Mn5B3 (space group I4/mcm), (103) surface by DFT-r2SCAN → γ$_{surf}$ 2.50 J/m²
RhPS (space group Pca2$_{1}$, No. 29) by r²SCAN+rVV10 → average volume per atom 15.0 Å3/atom
FeAlO$_{3}$ (space group R3c, No. 161) by DFT-HSE06 → calculated smallest direct gap 3.90 eV
Ti$_{10}$W$_{3}$N$_{15}$ (space group P6$_{3}$/mcm, No. 193), non-spin-polarized by DFT-r2SCAN → formation energy per atom -1.57 eV/atom
Ba2Au (space group P4/nmm) by DFT-r2SCAN → average volume per atom 48.5 Å3/atom
SrSnNbN$_{3}$ (space group Pcca, No. 54) by DFT-r2SCAN → magnetization M 0.00 Bohr magnetons per atom
Hf$_{2}$ZrNi$_{9}$ (space group P6$_{3}$/mmc, No. 194) by DFT-r2SCAN → average volume per atom 12.7 Å3/atom
YFe$_{4}$Si$_{2}$ (space group Pnnm, No. 58) by DFT-PBEsol → theoretical density 6.70 g/cm3, energy above the convex hull of competing phases 6 meV per atom, total density of states (TDOS) at E$_{F}$ 0.77 per eV per atom